Computed values

We ran ωB97M-V/SMD//B3LYP-D4 with no outer waters on [CeF3(H2O)5]⁺(aq) (dodecahedral, singlet) and found that its lowest Ce–F Wiberg bond index is 0.93, its maximum Ce–F Wiberg bond index is 0.94, its Ce–O<sub>w</sub> Wiberg bond index (min) is 0.31 and its WBI_max(Ce–OH₂) is 0.33.